Computed values

According to DFT-r2SCAN, the (100) facet of tetragonal ordered In₀.₂Al₀.₈Sb [I-4] has a surface energy σ of 0.71 J/m^2.
At the DFT-r2SCAN level, the (101) facet of tetragonal Au₂Ga₂La [P4/nmm] (remark: perhaps lowered by a distortion) shows a surface energy σ of 1.14 J/m^2.
According to r2SCAN+rVV10, the (01-15) facet of rhombohedral Ba₂Mg₁₅Na₂ [R-3m] has a surface energy σ of 0.77 J/m^2.
According to DFT-r2SCAN, the (104) facet of tetragonal Rh₂Si₂Tb [I4/mmm] has a surface energy σ of 1.80 J/m^2.
According to DFT-r2SCAN, the (210) facet of cubic Al₂NZr₃ [P4₁32] has a surface energy σ of 1.97 J/m^2.
According to DFT-r2SCAN, the (0001) surface of Nb5Sn [P-3m1] has a surface energy σ of 2.02 J/m^2.
According to r2SCAN+U, the (11-26) facet of rhombohedral CrF₃ [R-3c] has a surface energy σ of 1.12 J/m^2.
According to r2SCAN+rVV10, the (10-12) surface of Pb2CdBr6 [P-3] has a surface energy σ of 0.22 J/m^2.